| compound | symmetry | case | method | remark | result |
|---|---|---|---|---|---|
| Ti5NbNi6Ag3 | Cmmm | mid pair | LDA | - | density of states within about 0.4 eV of the Fermi energy 0.890 states/eV per atom |
| VRh3(0001) surface | P6_3/mmc | 12.8-Å-thick slab | LDA | doubtful: it includes the strain energy of another functional's geometry | surface energy σ 2.9 J/m^2 |
| MnPtCu2 | I4/mmm | - | PBEsol | - | density of states within about 0.4 eV of the Fermi energy 0.423 states/eV per atom; spin polarization P close to the Fermi level -8.88 %; maximum local spin moment 3.663 μ_B |
| Zn2SeTe(110) surface | I-42d | 10.4-Å-thick slab | r²SCAN | - | E_vac − E_CBM 3.4 eV |
| Ge2SnSiC6 | Cm | - | PBEsol | doubtful: the cell and its end members may not have kept one structure | ΔH_mix relative to GeSiC3 (Imm2) and GeSnC3 (Imm2) 1.757 meV per atom |
| Al6As5Sb | C222 | neutral vacancy on the Al sublattice (next to 3 As and 1 Sb), supercell of 24 atoms | r²SCAN | - | average nearest-neighbor outward relaxation at the defect site -0.104 Å; maximum change in position of a host atom 0.439 Å |
| WV2O6 | P4_2/mnm | Sn substituting for W, 1 out of 4 | PBEsol | - | substitution energy E_sub 1.5 eV |
| La2Pd5Si2 | P4/mmm | neutral Pd-on-La antisite (12-fold site), 36-atom cell | BEEF-vdW | - | density of states within about 0.4 eV of the Fermi energy 0.532 states/eV per atom |
| Ti3Sb(111) surface | Pm-3m | 9.5-Å-thick slab | r²SCAN | - | density of states within about 0.2 eV of the Fermi energy 1.153 states/eV per atom |
| YZr2Zn9 | R-3m | - | HISS | - | density of states within about 0.4 eV of the Fermi energy 0.500 states/eV per atom |
| SbS | P-3m1 | neutral vacancy on the Sb sublattice (site 1 of 3), supercell of 36 atoms | PBEsol+D3(BJ) | - | calculated energy gap between occupied and unoccupied states 0.000 eV |
| BaAuSn | - | (100)-oriented film, thickness ≈ 10 Å, indices referred to the ordered cell, Pb substituted for the outermost Sn | PBEsol | - | mean nearest-neighbour (NN) spacing 2.988 Å; separation of the outermost nuclei along the surface normal 7.909 Å; shortest interatomic distance between a substituted site and the remainder of the film 2.871 Å |